Computed values

* YCu2GaSi in I4mm, no. 107: r2SCAN L* 75, a* value 2, b* 5, C*_ab 5
* Cu6Zn2Sn in C2/m, no. 12: r2SCAN L* 87, a* value 1, b* 5, C*_ab 5
* Ca2IrB in R3m, no. 160: r2SCAN+rVV10 L* 67, a* value 9, b* -11, C*_ab 14
* Ba2RhZn6 in P-3m1, no. 164: r2SCAN L* 79, a* value 1, b* 1, C*_ab 1
* ScCu2 in I4/mmm, no. 139: r2SCAN L* 72, a* value 2, b* -7, C*_ab 7
* Nb4CoAs in P4/mcc, no. 124: r2SCAN L* 81, a* value 0.00, b* 2, C*_ab 2
* HfCu6Al in Pmm2, no. 25: r2SCAN L* 79, a* value 1, b* 3, C*_ab 3
* CaMgGa3 in Cmcm, no. 63: r2SCAN L* 75, a* value 7, b* 0.00, C*_ab 7
* ScZnInGa in Pmmm, no. 47: r2SCAN L* 86, a* value -1, b* 3, C*_ab 3
* Sr9Sb3N2 in P-3m1, no. 164: r2SCAN+rVV10 L* 54, a* value -4, b* -15, C*_ab 16
* BaMg9Pt2 in I41/amd, no. 141: r2SCAN L* 86, a* value 0.00, b* 6, C*_ab 6
* BaPdBiSb in Cmcm, no. 63: r2SCAN+rVV10 L* 72, a* value 6, b* 6, C*_ab 9